First-principles data

Compound & System & Method & Remark & log10 of the high-pressure-limit unimolecular rate constant k∞ in s⁻¹ at 200 °C & log10 of the high-pressure-limit unimolecular rate constant k∞ in s⁻¹ at 300 °C & log10 of the high-pressure-limit unimolecular rate constant k∞ in s⁻¹ at 400 °C \\
\hline
gas-phase reaction Ga(iBu)3 → GaH(iBu)2 + Me2C=CH2 & - & transition-state theory on ωB97M-V//PBE0-D3(BJ) & not checked against measurements & -1.5 & 1.2 & 3.0 \\
the gas-phase reaction SiCl3(NHtBu) → SiCl3(NH2) + Me2C=CH2 & - & transition-state theory on ωB97M-V//PBE0-D3(BJ) & not checked against measurements & -16.3 & -11.0 & -7.3 \\
the gas-phase reaction Li(OtBu) → Li(OH) + Me2C=CH2 & - & transition-state theory on r2SCAN-D4//PBE0-D3(BJ) & not checked against measurements & -12.4 & -7.8 & -4.5 \\
gas-phase reaction Ga(nBu)Cl2 → GaHCl2 + C4H8 & C4H8: 1-butene & transition-state theory on PBE0-D3(BJ) & not checked against measurements & -6.3 & -2.9 & -0.4 \\
gas-phase reaction Si(NHtBu)(NMe2)3 → Si(NH2)(NMe2)3 + Me2C=CH2 & - & transition-state theory on PBE0-D3(BJ) & not checked against measurements & -18.5 & -13.0 & -9.0 \\
the gas-phase reaction Ag(NEt2) → AgH + EtN=CHMe & - & transition-state theory on r2SCAN-D4//PBE0-D3(BJ) & not checked against measurements & -3.2 & -0.3 & 1.8 \\
gas-phase reaction Sc(OEt)3 → ScH(OEt)2 + MeCHO & - & transition-state theory on PBE0-D3(BJ) & not checked against measurements; the saddle lies below the separated products & -9.4 & -4.5 & -1.2 \\
the gas-phase reaction SeH(SMe) → Se + MeSH & - & transition-state theory on PBE0-D3(BJ) & not checked against measurements; the saddle lies below the separated products; the products need a change of spin & -5.6 & -1.9 & 0.7 \\